First-principles data

Q: What does r²SCAN+U give for Hg2CrO5 (space group No. 14)?
A: The density is 7.18 g/cm³ and the signed distance to the hull of all other phases (positive above) is 17 meV/atom.